formula & symmetry & system & functional & remark & result \\
\hline
Ba$_4$Te$_3$ & R-3m, no. 166 & - & r²SCAN+rVV10 & - & plasma frequency 1.05 eV; rms Fermi velocity 2.85 ×10⁵ m/s; resistivity times mean free path 130 ×10⁻¹⁶ Ω m²; lowest plasma frequency 0.29 eV; highest plasma frequency 1.27 eV; resistivity times mean free path along best axis 89.4 ×10⁻¹⁶ Ω m² \\
FeRh$_2$Zn & P4/mmm, no. 123 & - & r²SCAN with spin–orbit coupling & - & magnetic anisotropy constant -0.31 MJ/m³; magnetic anisotropy energy -0.10 meV per magnetic atom \\
Cl$_6$CsNp & P-1, no. 2 & - & r²SCAN+rVV10 & - & volume 30.3 Å³/atom \\
Cs$_2$OsP$_2$ & Ibam, no. 72 & osmium-189 Mössbauer spectra & r²SCAN+rVV10 & - & quadrupole coupling (Os) -4.49 mm/s; field gradient Vzz (Os) -6.30 ×10²¹ V/m²; field gradient's asymmetry (Os) 0.70 \\
Bi on top of InAlAs$_2$(001) & - & - & r2SCAN & - & interface energy 0.72 J/m² \\
rhombohedral perovskite AlLaO$_3$ & - & H-Sr pair (H$_{i}$–Sr$_{La}$) & HSE06 & - & binding energy (positive if they attract) (Fermi level at the valence band's top) 0.00 eV; binding energy (positive if they attract) (Fermi level at mid-gap) 0.24 eV; binding energy (positive if they attract) (Fermi level at the conduction band's bottom) -0.12 eV \\
Y6FeAl2 & P-62m & - & r²SCAN with spin–orbit coupling & - & orbital moments (spins along c, Fe) 0.042 μB; orbital moments (spins along a, Fe) 0.054 μB \\
baddeleyite-type TiO2 & P21/c & Ta on Ti's site, in the growth that favours it most & r²SCAN with HSE06 band edges & further charges may be stable & formation energy with Fermi level at valence band top (charge +1) -3.06 eV \\
In$_4$Mg & C2, no. 5 & - & r2SCAN & - & energy above hull 47 meV/atom \\
AgAu$_4$Bi & P6/mmm, no. 191 & gold-197 Mössbauer spectra & r2SCAN & - & quadrupole splitting (Au) 0.38 mm/s; field gradient Vzz (Au) 3.56 ×10²¹ V/m²; field gradient's asymmetry (Au) 0.00 \\
Ru$_2$CrMg & P4/mmm & - & r2SCAN & - & mean spins by Hirshfeld partitioning (Cr) 1.19 μB \\
C$_3$Mn$_2$Zr$_2$ & C2/m, no. 12 & - & r²SCAN with spin–orbit coupling & - & orbital moments (spins along [0.47 0 1], Mn) 0.011 μB; orbital moments (spins along b, Mn) 0.009 μB \\
F$_6$Hg$_2$Ta & Cmmm, no. 65 & - & r²SCAN+rVV10 & - & daylight through a 10 nm film 85 % \\
anti-CdCl2-type CY$_2$ & - & - & vdW-DF3-opt2 & - & net magnetic moment 0.11 μB/atom \\
calcite-type BCrO$_3$ & - & - & r²SCAN with spin–orbit coupling & - & magnetic anisotropy constant -0.16 MJ/m³; magnetic anisotropy energy -0.043 meV per magnetic atom \\
AuTaZr$_2$ & Pmmm, no. 47 & - & r2SCAN & - & field gradient Vzz (Au) -23.4 ×10²¹ V/m²; field gradient's asymmetry (Au) 0.54; quadrupole coupling size (Au) 309 MHz; highest NQR line (Au) 162 MHz \\